Computed values

r²SCAN predicts that ZnInO(BO3) in C2/m has a crystal density of 5.68 g/cc, a signed distance to the hull of all other phases (positive above) of 108 meV/atom and a crystal binding energy relative to isolated atoms of 5.05 eV atom⁻¹.
HSE06 gives triclinic CaGa2Br5Cl in P1 a calculated lowest direct bandgap of 4.28 eV.
r²SCAN predicts that trigonal Mg3V6C2N6 in P-31m has an E_f of -1.02 eV atom⁻¹.
PBEsol, quasi-harmonic to first order predicts that orthorhombic Ra2Au3Ge5 in Ibam has a PBEsol coefficient of linear thermal expansion (CLTE) at 300 K, averaged over the three axes of 17.9 ppm/°C, a PBEsol Grüneisen parameter γ at 300 K of 2.09 and an isochoric thermal pressure coefficient at 300 K calculated with the PBEsol functional of 3.72 MPa/K.
r²SCAN gives Sc2PbC MAX phase a crystal density of 6.83 g/cc, a signed distance to the hull of all other phases (positive above) of -70 meV/atom, a crystal binding energy relative to isolated atoms of 5.37 eV atom⁻¹ and a N(E_F) of 0.51 per eV per atom.
r²SCAN predicts that Ti2Mo in P-3m1 has a crystal binding energy relative to isolated atoms of 5.07 eV atom⁻¹.
r2SCAN+D4 predicts that AgCO2 in P21/c has a calculated E_gap of 2.73 eV.
HSE06 predicts that HfBr2F2 in I4/mmm has a calculated E_gap of 3.81 eV.
r2SCAN+rVV10 with independent particles and HSE06's gap, where absorption reaches 1 per μm gives Nb2O2Cl3F in C2 (remark: by direct transitions alone, 0.30 eV above the indirect gap) an E(α = 1 μm⁻¹) of 2.03 eV.
r²SCAN gives orthorhombic CaMg2Pt in Cmcm a crystal density of 5.20 g/cc, a signed distance to the hull of all other phases (positive above) of -9 meV/atom, a crystal binding energy relative to isolated atoms of 3.47 eV atom⁻¹ and a N(E_F) of 0.55 per eV per atom.
r2SCAN+rVV10 gives orthorhombic Na3NiGe3 in Cmcm a net spin moment of 0.00 μB per atom.
Boltzmann equation in r2SCAN+rVV10 gives trigonal PdZr2Se2S4 in P-3m1 (temperature: 300) an average κ_L at 300 K (BTE, r2SCAN) of 14.53 W/mK, a 300 K lattice thermal conductivity (LTC) in the lowest-κ direction from r2SCAN Boltzmann transport calculations of 0.83 W/mK and a wave-like tunneling fraction of the lattice thermal conductivity at 300 K from the Boltzmann transport equation with r2SCAN of 1 %.
r2SCAN+rVV10 predicts that KBi in P4/mmm has an average volume per atom of 33.1 Å^3/atom.
r2SCAN+D4 gives LuCl3 in P63/mmc an average volume per atom of 32.0 Å^3/atom.
r²SCAN gives LiNbOF4 in C2 a net spin moment of 0.00 μB per atom.
HSE06 gives tetragonal CuGaI4 in I-4 a calculated E_gap of 2.76 eV.
r²SCAN gives monoclinic LiAg2H3S3 in Cm an E_f of -0.35 eV atom⁻¹.
HSE06+D3 gives trigonal BeMoSe2S in P3m1 a calculated lowest direct bandgap of 1.86 eV, a crystal density of 5.66 g/cc and a signed distance to the hull of all other phases (positive above) of 125 meV/atom.
r2SCAN+rVV10 predicts that orthorhombic TaOF3 in Cmcm has a calculated lowest direct bandgap of 4.86 eV.
r²SCAN gives cubic Li2CuGe in F-43m a net spin moment of 0.00 μB per atom.
r2SCAN+rVV10 gives tetragonal Tl3InCl4 in P4mm a calculated E_gap of 1.83 eV.
r2SCAN, from the optical spectrum gives Pd2Tl in P63/mmc a plasma frequency ω_p of the free electrons of 5.28 eV.
Boltzmann equation in r2SCAN predicts that half-Heusler TiNiSi (temperature: 300) has an isotropic average of the lattice thermal conductivity at 300 K at the r2SCAN level of 38.1 W/mK.
Measurements on BaCO3 (Pnma) find a density of 4.29 g/cm³ (293 K). r²SCAN predicts that BaCO3 in R3m has a crystal density of 4.38 g/cc, a signed distance to the hull of all other phases (positive above) of 21 meV/atom and a crystal binding energy relative to isolated atoms of 6.06 eV atom⁻¹.